{"formula": "dissociation of adsorbed AlHI₂ into AlHI* and I* on Al-terminated Al₃Ta(110)", "xc": "rev-vdW-DF2", "Al-I bond length in the transition state (breaking bond) [angstrom]": 3.48, "transition-state imaginary-mode wavenumber with immobile slab atoms, sign dropped [cm^-1]": 28, "q_Bader(ads) at the TS [e]": -1.12, "ZPVE correction to the forward barrier height [eV]": -0.02}
{"formula": "Al–I bond scission on Al-terminated Al₃Ti(110) (*Al(CH₃CH(CH₂)CH₃)I2 → *Al(CH₃CH(CH₂)CH₃)I + *I)", "xc": "rev-vdW-DF2", "Al-I bond length in the transition state (breaking bond) [angstrom]": 3.26, "transition-state imaginary-mode wavenumber with immobile slab atoms, sign dropped [cm^-1]": 21, "q_Bader(ads) at the TS [e]": -1.14, "ZPVE correction to the forward barrier height [eV]": 0.00}
{"formula": "loss of one I atom from adsorbed Al(CH₃)ClI to the surface, forming Al(CH₃)Cl* and I*, on Al-terminated CuAl₂(001) (θ phase)", "xc": "rev-vdW-DF2", "Al-I bond length in the transition state (breaking bond) [angstrom]": 3.62, "transition-state imaginary-mode wavenumber with immobile slab atoms, sign dropped [cm^-1]": 25, "q_Bader(ads) at the TS [e]": -1.23, "ZPVE correction to the forward barrier height [eV]": -0.02}
{"formula": "loss of one I atom from adsorbed AlHI₂ to the Al/Ir-terminated IrAl(110) surface, leaving AlHI* and I*", "xc": "rev-vdW-DF2", "remark": "the barrier may be too low, as DFT didn't follow the whole path", "Al-I bond length in the transition state (breaking bond) [angstrom]": 3.28, "transition-state imaginary-mode wavenumber with immobile slab atoms, sign dropped [cm^-1]": 22, "q_Bader(ads) at the TS [e]": 0.48, "ZPVE correction to the forward barrier height [eV]": -0.02}